Calculations on Cr<sub>5</sub>P<sub>4</sub>I<sub>4</sub> in No. 156 ((0001) plane strained biaxially by +2%) with SevenNet-l3i5 (machine-learned potential) yield a strain energy of 5.048 meV atom⁻¹ and an avg. in-plane stress (+ = tension) of 1.683 GPa.
With revPBE, we obtain for 2H-SiC in No. 186 (+3.38% shear, axes [0001] and [1-100]) a strain energy of 5.674 meV atom⁻¹ and a shear component of the stress tensor of 5.068 GPa.
With r²SCAN+rVV10, we obtain for V<sub>2</sub>SiN<sub>2</sub>S<sub>2</sub> in No. 187 ((0001) plane strained biaxially by -1.6%) a strain energy of 10.27 meV atom⁻¹ and an avg. in-plane stress (+ = tension) of -9.149 GPa.
Calculations on InGa<sub>5</sub>P<sub>6</sub> (indium gallium phosphide) in No. 8 with GFN1-xTB (tight binding) yield a modulus of rigidity (Hill average) of 37.85 GPa and a Young's modulus (Voigt–Reuss–Hill average) of 96.40 GPa.
Calculations on LaYNb2O8 in C2 with SevenNet-l3i5 (machine-learned potential) yield a ΔE<sub>f</sub> of -3.1 eV per atom.
With DFT-LDA, we obtain for AgCuH2O2 in P-4m2, #115 a DOS near E<sub>F</sub> (about ±0.2 eV) of 0.178 states/eV per atom.
Calculations on CSiO<sub>4</sub> in No. 20 with DFT (PBEsol) yield a ΔE<sub>f</sub> of -1.9 eV per atom.
With WC, we obtain for the Ba-Ag-Bi compound BaAgBi in No. 194 a K<sub>0</sub> of 42 GPa.
With MACE-MPA-0 (machine-learned potential), we obtain for Ca2Mg4AsBi3 in Cm (+2.4% uniaxial strain along [001]) a volume per atom of 29 Å³ per atom.
With DFT-LDA, we obtain for GeSiO4 in I-4 (+1.5% biaxial strain in the (001) plane) a volume per atom of 15 Å³ per atom.
Calculations on Ga<sub>2</sub>Al<sub>2</sub>N<sub>3</sub>As in No. 8 ((010) plane strained biaxially by +1%) with DFT-LDA yield a DOS near E<sub>F</sub> (about ±0.2 eV) of 0.066 states/eV per atom, a strain energy of 1.907 meV atom⁻¹ and an avg. in-plane stress (+ = tension) of 2.368 GPa.
With rev-vdW-DF2, we obtain for MnFeBr<sub>6</sub> (manganese iron bromide) in No. 146 ((0001) plane strained biaxially by +1.2%) an a of 6.454 Å, a c-axis length of 17.86 Å, a D<sub>calc</sub> of 4.562 g/cc, a nearest-neighbor distance averaged over all atoms of 2.509 Å, a shortest Br nearest-neighbour distance of 2.501 Å and a longest Br bond length in the first coordination shell of 2.561 Å.